Q: What does r²SCAN give for an O atom (bonded to 1 In and 3 Zn; 2.80 Å from the defect) at an O vacancy holding one H (charge +1; as H on metal; the missing O was bonded to 1 In, 1 Ga and 1 Zn; nearest metals In at 1.7 Å, Ga at 2.1 Å, Zn at 2.2 Å, Zn at 2.8 Å and Ga at 3.0 Å) in amorphous InGaZnO4 (cooled at 3 K/ps) (remark: not checked against measurements; a learned potential made the glass; without the cell's charged background, about 0.2 eV higher per unit of positive charge; with the core hole its sign may differ)?
A: The O 1s binding energy shift without final-state effects, relative to the O average in the defect-free film is 0.15 eV and the O 1s BE shift (initial state only, same atom, defective minus pristine) is -0.08 eV.